Simulation summary

[DFT-r2SCAN] HfCuGe2 (P4/nmm), (102) surface: surface energy = 1.50 J/m2
[DFT-r2SCAN] HgSn(BO3)2 (R-3), (01-12) surface: adsorption energy of the undissociated H2 molecule with the r²SCAN meta-GGA = -0.09 eV
[r2SCAN+rVV10] GaMo3Te3 (P63/m, #176): formation enthalpy = -0.21 eV/atom
[DFT-r2SCAN] SrPt3Cu2 (P6/mmm, #191), face: (1 0 2): area-averaged γ of the equilibrium crystal shape (ECS) = 1.57 J/m2, relative area of the most exposed facet family in the Wulff construction = 24 %, Wulff shape flatness = 1, elongation of the equilibrium crystal habit = 1.09, sphericity Ψ of the equilibrium particle shape = 0.98, ΔEf (5 nm particle) = -0.378 eV/atom